Computed values

Task: estimate the r2SCAN+rVV10//rev-vdW-DF2 result for NH2 adsorbed on Mo(110) precovered with 1.1 PhMe per nm² (supercell area of 1.75 nm²) (remark: the same calculation in rev-vdW-DF2 missed its lab check on clean surfaces).
Answer: formation energy (against NH3(g) and H2(g)) -1.21 eV

Task: estimate the RPBE//rev-vdW-DF2 result for CHOH adsorbed on Ir(111) precovered with 1.2 (EtCp) per nm² (1.61 nm² cell) (remark: the same calculation in rev-vdW-DF2 missed its lab check on clean surfaces).
Answer: formation energy (against CH4(g), H2O(g) and H2(g)) 1.69 eV